Calculated properties

| Formula | Case | Functional | Remark | Result |
|---|---|---|---|---|
| a-InGaZnO₄ (cooling rate 3 K/ps) | O atom (bonded to 1 In, 1 Ga and 2 Zn; 3.17 Å from the defect) at interstitial H (charge -1; as a hydroxyl; nearest metals Ga at 2.4 Å, Zn at 2.5 Å, Zn at 2.9 Å, Zn at 2.9 Å and Ga at 3.1 Å) | LAK on r2SCAN geometries | such values missed their lab check; a learned potential made the glass; metals trap two of the electrons, and in HSE06 such forms are almost never as stable as charge +1 | oxygen-17 quadrupolar coupling C_Q -2.97 MHz |
| amorphous SiO2 with 4.1 OH per nm², carrying the product of O-H* + Mo(PhEt)2 → O-Mo(PhEt)(PhEt·H)* | reaction Mo(PhEt)(PhEt·H)* + H2 → MoH(PhEt)(PhEt·H)* + H* (with that H on an atom that held the fragment), 1.45 nm² cell, gas at 10 Pa | transition-state theory on rev-vdW-DF2//r2SCAN+rVV10 | not checked against measurements; a lower path may exist; a product has no bond to the surface, and might desorb; a structure isn't fully relaxed; one patch of a glass that a learned potential made; other bonds change too; the precursor's own reaction is doubtful; the saddle covers only part of the step; the slab has a lower form | log10(k_rev/s⁻¹) at 250 °C 4.5 |